| Formula | Space group | Functional | Result |
|---|---|---|---|
| NaCoS2 | P-3m1 | DFT (r2SCAN) | shortest Co–S bond length 2.29 Å; shortest Na–S bond length 2.83 Å |
| Ra2BiScO6 | Fm-3m | DFT (r2SCAN) | shortest Bi–O bond length 2.12 Å; shortest Sc–O bond length 2.12 Å; shortest Ra–O bond length 3.00 Å |